PBEsol predicts that Pd2NiSi6 (space group P-3m1) has a ΔHf of -0.32 eV/atom.
PET-OMAD-S (machine-learned potential) gives Al5P2As2Sb (space group Imm2) a ΔHf of -0.40 eV/atom.
LDA gives Cs2InScS4 (space group P-3m1) a ΔHf of -1.46 eV/atom.
r²SCAN gives Hf2TaN (space group Cmmm) a ΔHf of -0.85 eV/atom.
PBEsol gives AuMg3Zn2 (space group Amm2) a ΔHf of -0.24 eV/atom.
PBEsol gives Cu2CdGeS2Se2 (space group C2) a ΔHf of -0.38 eV/atom.
PBEsol predicts that InGa2AlSb4 (space group Pmm2) has a ΔHf of -0.10 eV/atom.
SCAN+rVV10 predicts that CsRbAsBr5 (space group Imm2) has a ΔHf of -1.46 eV/atom.